Computed values

According to r²SCAN, Pb(Bi) in a sheet of SnBiSbTe4 (1 in 4) has a workfunction of 5.20 eV.
At the N12 level, Si substituting for Al in BaCuZnAl [R3m] (1 in 8) (remark: doubtful: it includes the strain energy of another functional's geometry) shows an energy of substitution of -0.18 eV.